Calculated properties

- Cd4S2TeSe (I-4m2): optB88-vdW E_form -0.51 eV atom⁻¹
- Rh2PdSn (I4/mmm): optB88-vdW (remark: doubtful: it includes the strain energy of another functional's geometry) E_form -0.20 eV atom⁻¹
- TiRhGe (P63/mmc): PET-OMAD-S (machine-learned potential) E_form -0.79 eV atom⁻¹
- CuTa (P-6m2): DFT-r2SCAN E_form 0.29 eV atom⁻¹
- HfNbTi2C4 (Cmmm): TM E_form -0.92 eV atom⁻¹
- ordered Hg0.4Cd0.6S0.2Se0.8 (Imm2): PET-OMat-S (machine-learned potential) E_form -0.45 eV atom⁻¹
- ordered InP0.25As0.25Sb0.5 (Amm2): AM05 E_form -0.13 eV atom⁻¹
- TaZr3N (Pm-3m): DFT-r2SCAN E_form -0.74 eV atom⁻¹
- LuFrTe2 (P63/mmc): r²SCAN+SOC E_form -1.53 eV atom⁻¹
- Cu2BeBr2Cl2 (Fmm2): DFT-PBEsol E_form -0.78 eV atom⁻¹
- NbInO4 (I-4m2): RPA@r²SCAN E_form -2.33 eV atom⁻¹
- α-As2Te3 (C2/m): DFT (LDA) (remark: doubtful: it includes the strain energy of another functional's geometry) E_form 0.01 eV atom⁻¹; vs experiment: formation enthalpy = -37.7 kJ/mol (monoclinic, 298.15 K)
- Cs2ThI6 (P-3m1): PET-OMat-S (machine-learned potential) E_form -1.57 eV atom⁻¹
- AlIn2P2As (P3m1): DFT-r2SCAN E_form -0.47 eV atom⁻¹
- CuRuMgSi (F-43m): SevenNet-0 (machine-learned potential) E_form -0.30 eV atom⁻¹
- CuAgIrTi (F-43m): DFT-HSE06 E_form -0.18 eV atom⁻¹
- CuIrMg4Ge2 (P-6m2): DFT-HSE06 E_form -0.33 eV atom⁻¹
- Pd3Ti2ZrSi3 (P3m1): PET-OMat-S (machine-learned potential) E_form -0.68 eV atom⁻¹
- ordered In0.25Ga0.75As0.5Sb0.5 (R3m): PET-MAD-S 1.6 (machine-learned potential) E_form -0.31 eV atom⁻¹
- Sn2Zr6O (Fm-3m): DFT-PBEsol E_form -0.92 eV atom⁻¹
- NaLiS (F-43m): PET-OMAD-S (machine-learned potential) E_form -1.14 eV atom⁻¹
- ordered In1.5Al0.5NAs (C2): DFT-r2SCAN E_form -0.33 eV atom⁻¹
- SnAl2ZnSb4 (I-42m): DFT-r2SCAN E_form -0.19 eV atom⁻¹
- Ba3B2Ti3O12 (P-62m): DFT-PBEsol E_form -3.03 eV atom⁻¹